Simulation summary

Within r2SCAN ΔSCF, Hf on Si's site next to interstitial H in α-quartz SiO2 (space group P3221) (charge -1, atom: Hf with 1 H at 1.90 Å and 4 O at 1.95 to 1.99 Å, part of the defect) (remark: such values missed their lab check, which had only other elements; the frozen core may make Hf's shifts 10 to 20% too large) is found to have a core-level Hf 4f binding-energy shift (relative to Hf on Si's site at charge 0) of -1.68 eV, an initial-state part of the Hf 4f shift (relative to Hf on Si's site at charge 0) of -1.49 eV and a final-state (screening) part of the Hf 4f shift (relative to Hf on Si's site at charge 0) of -0.19 eV.
Within scalar-relativistic r2SCAN, an isolated system of one neutral antimony atom and one neutral lead atom (lowest electronic state found, the interaction energy over the bare nuclei's repulsion) (remark: not checked against measurements; lacks spin-orbit coupling, which matters here) is found to have a screening function (2 Å apart) of 9.89e-05, a screening function (2.2 Å apart) of -1.32e-05 and a screening function (2.4 Å apart) of -6.51e-05.